{"formula": "half-Heusler MgPdSb", "xc": "WC", "remark": "doubtful: it includes the strain energy of another functional's geometry", "formation enthalpy [eV atom⁻¹]": -0.63}
{"formula": "Al2 As5 In3", "sg": "R3m", "xc": "DD-r2SCANH", "calculated min. direct gap [eV]": 1.141}
{"formula": "P2 S1 Se3 Zr4", "sg": "Pm", "xc": "HSE03+SOC", "density of states within about 0.4 eV of the Fermi energy [states/eV per atom]": 0.278}
{"formula": "In3Al3P2As4", "sg": "P3m1", "xc": "HSE06", "elastic stiffness coefficient c13 [GPa]": 37.46, "elastic stiffness coefficient c33 [GPa]": 139.9, "elastic stiffness coefficient c44 [GPa]": 32.60, "VRH Poisson's ratio": 0.273, "empirical-model Hv [GPa]": 5.643, "longitudinal wave velocity of the polycrystalline aggregate [km/s]": 5.207}